Calculated properties

With transition-state theory on optB88-vdW//r²SCAN+rVV10, we obtain for the reaction HfCl4 → HfCl3* + Cl* at a full inhibitor layer of ethanethiol (bound by EtSH → C2H5S* + ½ H2; 6.1 per nm²), less one molecule per cell, on bare W(110) (1.48 nm² cell, gas at 10 Pa) (remark: not checked against measurements; from a constrained structure, not a true saddle; the top may be a constrained point on the way into the layer; the top of the way in, as none of the reaction's own was located; with estimated vibrations) an Arrhenius Ea of the reaction from the adsorbed state at 250 °C of 0.25 eV, a decadic logarithm of the rate coefficient in s⁻¹ for reaction out of the adsorbed state at 250 °C of 9.2, a common logarithm of the rate coefficient for the reverse process (per second) at 250 °C of 3.9 and a log10 of forward reaction events per site per second at 250 °C, disregarding the reverse reaction of 0.4.

Calculations on the reaction [C2F3O2]* + Mo(CO)6 → [C2F3O2]Mo(CO)5* + CO at a full inhibitor layer of CF3COOH (bound by CF3COOH → C2O2F3* + ½ H2; 5.6 per nm²), less one molecule per cell, on clean (100) surface of TiN (1.78 nm² cell, gas at 10 Pa) with transition-state theory on rev-vdW-DF2//r²SCAN+rVV10 (remark: not checked against measurements; from a constrained structure, not a true saddle; the final products' energy is unknown; with estimated vibrations) yield a log10 of net reaction events per site per second at 150 °C, disregarding competing reactions of -57.9, a log10 of net reaction events per site per second at 250 °C, disregarding competing reactions of -47.2 and a log10 of net reaction events per site per second at 350 °C, disregarding competing reactions of -39.9.

With r²SCAN+rVV10, we obtain for the reaction Ru(EtCp)2 → RuC14H17* + H* (Ru(EtCp)2 = bis(ethylcyclopentadienyl)ruthenium) at a full inhibitor layer of butanethiol (bound by BuSH → C4H9S* + H*; 0.7 per nm²) on dried a-SiO2 with strained, exposed Si sites and 1.4 free OH/nm² (1.45 nm² cell) (remark: not checked against measurements; from a constrained structure, not a true saddle; one patch of a glass that a learned potential made; the slab has a lower form) a transition-state energy relative to the separated reactants of 1.07 eV and a reaction barrier from the adsorbed state of 2.05 eV.

With rev-vdW-DF2//r²SCAN+rVV10, we obtain for the reaction Mo(CO)6 → Mo(CO)5* + CO on clean amorphous HfO2 (1.19 nm² cell) (remark: this method missed its lab check on desorption; one patch of a glass that a learned potential made) a gaseous product desorption energy of 0.17 eV.

Calculations on tetrakis(dimethylamido)hafnium adsorbed on a full inhibitor layer of butylphosphonic acid (bound by BuPO3H2 + OH* → PC4H10O3* + H2O; 1.4 per nm²) on a-WO3 surface (4.1 OH nm⁻²) representing the native oxide of tungsten (1.46 nm² cell) with transition-state theory on r²SCAN+rVV10 (remark: not checked against measurements; one patch of a glass that a learned potential made; with estimated vibrations) yield an Arrhenius E_des for intact molecular desorption at 250 °C of 1.19 eV, a base-10 logarithm of the Arrhenius A factor for non-dissociative desorption in s⁻¹ at 250 °C of 22.6, a log10 k_des (k_des in s⁻¹) for desorption of the intact molecule at 150 °C of 8.4, a log10 k_des (k_des in s⁻¹) for desorption of the intact molecule at 250 °C of 11.1 and a log10 k_des (k_des in s⁻¹) for desorption of the intact molecule at 350 °C of 13.0.

Calculations on the reaction Ru(EtCp)2 → C14H17Ru* + H* (by C-H scission; Ru(EtCp)2 = bis(ethylcyclopentadienyl)ruthenium) at a full inhibitor layer of (tert-butyl)(dimethylamino)dimethylsilane (bound by SiMe2(tBu)(NMe2) → SiC8H20N* + ½ H2; 1.9 per nm²) on clean (0001) surface of ruthenium (1.57 nm² cell, gas at 10 Pa) with transition-state theory on rev-vdW-DF2//r²SCAN+rVV10 (remark: not checked against measurements; an unconfirmed saddle; assumes that the H is carried off; the inhibitors move aside, over an unknown barrier; with estimated vibrations) yield a log10 of net reaction events per site per second at 150 °C, disregarding competing reactions of -15.7, a log10 of net reaction events per site per second at 250 °C, disregarding competing reactions of -13.1 and a log10 of net reaction events per site per second at 350 °C, disregarding competing reactions of -11.2.

Calculations on the reaction BuSH → SBu* + H* (by S-H scission, with the H going to the surface's N; BuSH = butanethiol) on bare cubic TaN(100), distorted (1.54 nm² cell) with optB88-vdW//r²SCAN+rVV10 (remark: r2SCAN+rVV10 missed its lab check on barriers; a structure isn't fully relaxed; its electronic state is in doubt; the ideal slab's distortion is peculiar to this cell) yield a reaction barrier from the adsorbed state of 0.43 eV and a transition-state energy relative to the separated reactants of -0.89 eV.

With transition-state theory on rev-vdW-DF2//r²SCAN+rVV10, we obtain for the reaction AlH3(NMe3) → AlH2(NMe3)* + H* (AlH3(NMe3) = trihydrido(trimethylamine)aluminium) at a full inhibitor layer of aniline (bound by aniline → C6H6N* + ½ H2; 5.4 per nm²) on clean (111) surface of copper (1.48 nm² cell, gas at 10 Pa) (remark: not checked against measurements; a lower path may exist; from a constrained structure, not a true saddle; the final products' energy is unknown; with estimated vibrations) a log10 of net reaction events per site per second at 150 °C, disregarding competing reactions of -42.6, a log10 of net reaction events per site per second at 250 °C, disregarding competing reactions of -34.5 and a log10 of net reaction events per site per second at 350 °C, disregarding competing reactions of -28.9.

Calculations on the reaction C4H11O3Si* + H2O → Si(nBu)(OH)3 + OH* at a full inhibitor layer of butyltrihydroxysilane (bound by Si(nBu)(OH)3 + NH2* → SiC4H11O3* + NH3; 3.4 per nm²) on amorphous Si3N4 with 4.3 NH2 and 4.3 NH per nm² (1.16 nm² cell) with r²SCAN+rVV10 (remark: this method missed its lab check on layers' densities and losses; its edge-sharing tetrahedra may be unusually reactive; one patch of a glass that a learned potential made; the slab has a lower form) yield a reaction barrier from the adsorbed state of 1.70 eV, a transition-state energy relative to the separated reactants of 1.17 eV, an adsorbed-product state energy with respect to the isolated reactants of 0.03 eV, a ΔE_rxn (separated reactants → separated products) of 1.29 eV and a gaseous product desorption energy of 1.26 eV.

Calculations on the reaction Si-H* + Ru(EtCp)2 → Si-Ru(EtCp)* + EtCpH (Ru(EtCp)2 = bis(ethylcyclopentadienyl)ruthenium) at a full inhibitor layer of butanethiol (bound by BuSH + NH2* → C4H9S* + NH3; 3.4 per nm²) on Si(100)-(2×1), with one NH2 and one H on each dimer, and every NH2 on the same side of the row (1.18 nm² cell) with r²SCAN+rVV10 yield a reacting H···C separation at the transition state of 1.55 Å, a reacting Ru···Si separation at the transition state of 2.42 Å, a reacting Si···H separation at the transition state of 2.73 Å, a smallest of 5 reacting Ru–C interatomic distances at the saddle point of 2.25 Å and a longest reacting Ru–C distance at the TS (of 5) of 3.63 Å.

With r²SCAN+rVV10, we obtain for H2 adsorbed on a full inhibitor layer of ethanol (bound by EtOH + OH* → C2H5O* + H2O; 4.5 per nm²) on hydroxylated monoclinic ZrO2(-111) facet bearing 4.5 bridging OH groups per square nanometer (1.33 nm² cell) a nearest-neighbour distance from the molecule's H to surface Zr of 3.30 Å and a net Bader charge on the adsorbed molecule of -0.01 e.